Calculated properties

According to r²SCANh, Hf7Ti(CN2)16 (C2) has a calculated band gap with spin-orbit coupling of 2.87 eV, a density of 3.63 g/cm³ and an energy above competing phases of 46 meV/atom.

At the r²SCAN+rVV10 level, the (31-1) surface of Ge5SeS4 (C2/m) (remark: perhaps lowered by a distortion) shows a surface energy of 0.32 J/m2.

According to r2SCAN meta-GGA, GdNiO2 (P21/m) (remark: the magnetic order is undecided) has a net magnetic moment of 1.50 μB/atom.

At the r2SCAN meta-GGA level, RaV2O6(012) (Pnma) shows an adsorption energy of H on an anion of -0.47 eV.